{"compound": "TaNi2Al2Ge", "space_group": "I4/mmm", "method": "HSE06", "D(E) averaged from about 0.4 eV below to about 0.4 eV above EF [states/eV per atom]": 0.205}
{"compound": "ordered Sn0.5Ge0.5", "space_group": "Pmma, no. 51", "method": "LDA", "computed energy gap [eV]": 0.00}